Computed values

According to rev-vdW-DF2//r²SCAN+rVV10, the reaction Ru(tmm)(CO)3 → Ru(tmm)(CO)2* + CO* (Ru(tmm)(CO)3 = tricarbonyl(trimethylenemethane)ruthenium) on clean ruthenium (0001) surface (surface cell area 1.01 nm²) (remark: not checked against measurements) has a reaction energy (from the separated reactants to the adsorbed products, with the surface annealed) of -3.65 eV. At the rev-vdW-DF2 level, the reaction CH2CHC(O)CCHC* → CHCHC(O)CCHC* + H* on Mo(110) (remark: not checked against measurements) shows a reaction energy (each species adsorbed separately) of -0.54 eV.